A neutral Al monovacancy (VAl) (9-fold site) in tetragonal Al6AuBa [No. 123] (32-atom cell) was studied in r²SCAN, where its average displacement of first-nearest-neighbor atoms away from the defect site equals -0.031 angstrom and its maximum atomic displacement in the host lattice equals 0.148 angstrom.
Within GGA-PBEsol, the (110) surface of Ti2TaSb [P4/mmm] (9.7 Å film) is found to have a γ_surf of 1.61 J m⁻².
Within r²SCAN, a neutral In vacancy (site 1 of 2) in Sc3In2AlN6 [Pmm2] (48-atom cell) (remark: doubtful: the moment doesn't fit the electron count, so bands are partly filled on this k-mesh) is found to have a cell spin magnetic moment of 1.285 μB and a largest atomic spin magnetic moment of 0.119 μB.
tetragonal NiTa8(110) surface [No. 139] (6.7 Å film) was studied in r²SCAN, where its work function equals 4.87 eV.
Ba substituting for La in LaPdSn [Pnma] (1 in 8) was studied in HSE, where its average DOS within approximately ±0.4 eV of the Fermi level equals 0.558 states/eV per atom.
The (11-20) surface of WB2 [R-3m] (6.0 Å film) was studied in r2SCAN+SOC, where its work function equals 4.85 eV.
Within r²SCAN, monoclinic As3MgP [No. 7] is found to have a V/N of 22.5 Å3/atom.
Neutral H in an interstitial position (H_i) in orthorhombic ordered In0.8Ga0.2N [No. 44] (30-atom cell, from the pure elements) was studied in GGA-PBEsol, where its energy of formation equals 0.47 eV.
triclinic Au2La3Ni2 [No. 2] was studied in HSE, where its V/N equals 24.1 Å3/atom.
P substituting for S in Mg2CuGaS4 [I-42m] (1 in 16) was studied in r2SCAN+D3(BJ)-ATM (remark: doubtful: it includes the strain energy of another functional's geometry), where its ΔE_sub equals 2.62 eV.
Substitutional Hf on the Gd site (HfGd) in half-Heusler GdNiSb (1 in 8) was studied in GGA-PBEsol (remark: doubtful: the k-mesh, or the interpolation on it, may be too coarse), where its cell spin magnetic moment equals 48.89 μB.
Within HSE, tetragonal Hf5MnRh4(110) surface [No. 123] (4.5 Å film) is found to have an average DOS within approximately ±0.2 eV of the Fermi level of 0.506 states/eV per atom, a DOS spin polarization near E_F of -16.01 % and a largest atomic spin magnetic moment of 3.600 μB.
Within HSE, orthorhombic Ag5Pd(010) surface [No. 65] (12.0 Å film) is found to have a computed band gap of 0.00 eV.
A (110) slab of IO2PbSb (about 11 Å thick (on the ordered crystal's own axes)) was studied in GGA-PBEsol, where its computed band gap equals 2.31 eV.
Within r²SCAN, substitutional Be on the Al site (BeAl) in tetragonal Al2CuO4 [No. 141] (1 in 8) is found to have an average DOS within approximately ±0.4 eV of the Fermi level of 0.333 states/eV per atom, a DOS spin polarization near E_F of -93.37 %, a cell spin magnetic moment of 5 μB and a largest atomic spin magnetic moment of 0.774 μB.
inverse perovskite Ba3GeO [No. 62] was studied in r²SCAN, where its formation energy from the elements equals -1.52 eV per atom.
MgZn2V2O8 [C2/m] was studied in r²SCAN, where its bulk modulus B equals 133 GPa.
monoclinic Pt2Rh2Ti3(001) surface [No. 12] (18.8 Å film) was studied in SG4, where its work function equals 4.34 eV.
A neutral Ta monovacancy (VTa) in tetragonal MoRh9Ta2 [No. 123] (48-atom cell) was studied in r²SCAN, where its average displacement of first-nearest-neighbor atoms away from the defect site equals -0.004 angstrom and its maximum atomic displacement in the host lattice equals 0.084 angstrom.
A neutral Ti vacancy in TiCo3Al2 [Cmmm] (36-atom cell) was studied in PBEsol+DMFT, where its largest long-lived d-shell local moment in the paramagnetic state equals 0.186 μB and its largest instantaneous d-shell moment m_inst equals 1.587 μB.
A neutral Fr monovacancy (VFr) in cubic F6FrMnRb [No. 216] (36-atom cell, from the pure elements) was studied in r2SCAN+rVV10 (remark: doubtful: it includes the strain energy of another functional's geometry), where its energy of formation equals 7.34 eV.
Within PET-OMat-S (machine-learned potential), Nb4IrRhAl6 [P-3m1] is found to have a V/N of 15.7 Å3/atom.
Within r²SCAN, substitutional Ca on the Pd site (CaPd) (site 2 of 3) in tetragonal PdSe [No. 84] (1 in 16) is found to have a ΔE_sub of -2.70 eV.
Within optB88-vdW, hexagonal MnNi5(10-10) surface [No. 189] (7.4 Å film) (remark: doubtful: it includes the strain energy of another functional's geometry) is found to have a γ_surf of 2.91 J m⁻².